crystal; space group; system; theory; result
HfZrSe3Te; P-3m1, trigonal; neutral hafnium vacancy (V_{Hf}), 36-atom simulation cell; r2SCAN+D3(BJ); D(E) averaged from about 0.4 eV below to about 0.4 eV above EF 0.338 states/eV per atom
TiCrAs; P-62m, hexagonal; neutral chromium-on-arsenic antisite defect (Cr_{As}) (next to 3 Cr and 6 Ti), 27-atom simulation cell; PBEsol; D(E) averaged from about 0.4 eV below to about 0.4 eV above EF 0.661 states/eV per atom
Ni8Ga2Sb(001); C2/m, monoclinic; d_slab = 16.4 Å; HSE06; work function 4.42 eV
SrAl2Se4; Cccm, orthorhombic; mercury atom occupying an aluminum lattice site (Hg_{Al}), 1/16 substitution; r2SCAN; substitutional energy 3.63 eV